| crystal | space group | case | theory | bulk modulus [GPa] | lab value |
|---|---|---|---|---|---|
| CuAu-ordered Ga2AsSb | P-4m2 | fixed Ga2PSb cell | PBE+D3(BJ) | 75 | - |
| CaCoSO | Cmcm | - | MACE-MPA-0 (machine-learned potential) | 76 | - |
| W2BSi | P-6m2 | fixed W2CSi cell | DFT-PBEsol | 310 | - |
| Li2TaVN4 | C2/m | - | MACE-MPA-0 (machine-learned potential) | 132 | - |
| SiGe | P63/mmc | - | DFT-PBEsol | 81 | - |
| hcp Ti | - | - | spline MEAM (force field) | 113 | bulk modulus 107.3 GPa (hcp, single crystal, 298 K, adiabatic) |
| SnCSi6 | R3m | - | PET-OMAD-S (machine-learned potential) | 95 | - |
| Al2InGaSe6 | R3 | - | SevenNet-0+D3(BJ) (machine-learned potential) | 78 | - |
| Hf3NbC4 | Pm-3m | - | PET-OMat-S (machine-learned potential) | 245 | - |
| AlB2As3 | P3m1 | - | DFT-PBEsol | 103 | - |
| Y5AlAs6 | P-6m2 | - | PET-MAD-S 1.6+D3(BJ) (machine-learned potential) | 62 | - |
| MnCo2Ga | Fm-3m | fixed MnCo2Sb cell | DFT-PBEsol | 89 | - |